Computed values

a free-standing (011) slab of polar orthorhombic (Pca21) HfO2 with 8 cation layers (polar axis along c, 1 NH3 adsorbed on each surface per 37 Å² cell) was studied in r²SCAN on r²SCAN+rVV10 geometries (remark: not checked against measurements), where its E(parent bulk) − E(monoclinic P21/c bulk) equals 61.7 meV per cation.

Within LDA on r²SCAN+rVV10 geometries, a free-standing (001) slab of polar orthorhombic (Pca21) Hf0.5Zr0.5O2 with 3 cation layers (polar axis c, Hf and Zr in alternate planes, 1×2 cell, with 1 × (O²⁻ added on the positive face and O²⁻ taken off on the negative face) per 53 Å² cell, faces named by its polarization as cut) (remark: not checked against measurements) is found to have an E(parent bulk) − E(monoclinic P21/c bulk) of 43.9 meV per cation.

Within r²SCAN+rVV10, a free-standing (110) film of 5 cation layers cut from tetragonal (P42/nmc) ZrO2 (indexed on a 3.6 × 3.6 × 5.2 Å cell, bare, held to its symmetry) (remark: not checked against measurements) is found to have an E(parent bulk) − E(monoclinic P21/c bulk) of 60.9 meV per cation.